Hf2ZrB6 in P6/mmm, #191; PBEsol; heat of formation: -1.09 eV/atom
Ti4C in I41/amd; PET-OMAD-S (machine-learned potential); heat of formation: -0.31 eV/atom